crystal & case & method & Na–N distance to the 3 nearest N neighbors [Å] & force constant k of the Na–N stretch (3 nearest N atoms) [eV/Å²] & interatomic distance r(Na–N) to the 4th closest N atom [Å] & spring constant along the line from sodium to the 4th closest nitrogen atom [eV/Å²] \\
\hline
c-BN & Na substitutional on B, defect charge +1, spin magnetic moment 3 μ_B & r2SCAN & 1.91 & 15.1 & 1.92 & 14.9 \\